DFT results

[r2SCAN] Zr₂Pd₃Al [#194]: Zr local moment = 0.39 Bohr magnetons, Pd local moment = 0.03 Bohr magnetons
[r²SCAN+U] Rb₃PuF₆ [#5]: Pu local moment = 4.37 Bohr magnetons
[r²SCAN+rVV10] NaAg3VSe4 [P-43m]: V local moment = 1.22 Bohr magnetons, Se local moment = -0.05 Bohr magnetons
[r²SCAN+U] V2OF5 [Pc]: O local moment = -0.18 Bohr magnetons
[r2SCAN] EuGa₂Sb₂O₇ [#155]: Eu local moment = 6.72 Bohr magnetons
[r2SCAN] TaCo4Cu [F-43m]: Ta local moment = -0.44 Bohr magnetons, Co local moment = 1.67 Bohr magnetons, Cu local moment = -0.05 Bohr magnetons
[r2SCAN] FePd6Ga [P4/mmm]: Fe local moment = 3.58 Bohr magnetons
[r²SCAN+rVV10] C14H32Gd2O28 [P-1]: Gd local moment = 6.88 Bohr magnetons
[r²SCAN+rVV10] YMgBi₂ [#129]: Y local moment = 0.16 Bohr magnetons
[r²SCAN+U] K₄NaCe₃O₈ [#166]: Ce local moment = 0.34 Bohr magnetons
[r2SCAN] Sc₂TiMnSi₂ [#115]: Sc local moment = -0.15 Bohr magnetons, Ti local moment = -0.89 Bohr magnetons, Mn local moment = 3.12 Bohr magnetons
[r²SCAN+U] Sr₂YCu₂CoO₇ [#69]: Co local moment = 2.77 Bohr magnetons